DFT results

[HSE06+D3] orthorhombic CsSnBr3 [Pnma]: E_f = -1.34 eV per atom
[r2SCAN+D4] Y₄Th₃Te₁₂ [Cm]: E_f = -1.52 eV per atom
[DFT-r2SCAN] SnGe₄Si₃ [P4̄3m]: E_f = 0.06 eV per atom
[DFT-r2SCAN] Mg₂Ni₁₂P₇ [P6̄]: E_f = -0.58 eV per atom